With GGA-PBEsol, we obtain for Cd3Se4Zn (#156) (remark: without LO-TO splitting) a highest zone-center phonon of 219 cm-1.
Calculations on Cd4Hg2S4SeTe (#1) (+3% isotropic strain within the (001) plane) with Stillinger-Weber (force field) (remark: without LO-TO splitting) yield a highest zone-center phonon of 347 cm-1.
With MACE-MPA-0 (machine-learned potential), we obtain for BaCu2GeS4 (#152) (+0.8% isotropic strain within the (0001) plane) an energy relative to the unstrained cell of 0.829 meV/atom and a mean in-plane stress, positive in tension of 0.741 GPa.
With HSE, we obtain for S6WZr2 (#12) (remark: doubtful: it includes the strain energy of another functional's geometry) a formation energy of -1.23 eV/atom.